Simulation summary

Task: estimate the DFT (PBEsol) result for W replacing Sc in Heusler ScPd$_{2}$Sn in Fm-3m (1/8 substitution).
Answer: N(E) within ~0.4 eV of E$_{F}$ 0.465 states/eV per atom

Q: What does HSE06 hybrid DFT give for HfZrAl in P6$_{3}$/mmc?
A: The polycrystalline transverse sound velocity is 2.793 km/s and the θ$_{D}$ from elastic constants is 339.4 K.

Q: What does HSE06 hybrid DFT give for Si replacing Al in ordered Ga$_{0.5}$Al$_{0.5}$BAs$_{2}$ in Amm2 (1/4 substitution)?
A: The computed electronic gap between occupied and empty levels is 0.000 eV.

Task: estimate the optB88-vdW result for Ta replacing Ca in CaCu$_{2}$Zn$_{3}$ in P6/mmm (1/6 substitution).
Answer: N(E) within ~0.4 eV of E$_{F}$ 0.427 states/eV per atom